We ran r2SCAN+rVV10 on the reaction SnH4(g) → SnH3* + H* (dissociative adsorption) at the two atoms of one dimer (bare Si and bare Si) on 2×1-reconstructed clean Si(001) (2.36 nm² cell) and found that its Sn-Si distance at the transition state (a bond that the reaction forms) is 3.31 Å, its H-Si distance at the transition state (a bond that the reaction forms) is 1.63 Å, its Sn-H distance at the transition state (a bond that the reaction breaks) is 1.91 Å and its lower bound on the transition state's imaginary frequency is 39 cm-1.